First-principles data

When Rb8Bi2Se (space group Immm) is calculated with r2SCAN shifted to the HSE06 gap + spin-orbit coupling, the refractive index in the long-wavelength limit is 2.71, the optical dielectric constant is 7.36, the optical constant n at 589 nm is 2.66, the optical birefringence (λ → ∞) is 0.080, the birefringence at a wavelength of 589 nm is 0.376 and the E_onset (direct absorption, α = 1/μm) is 0.55 eV.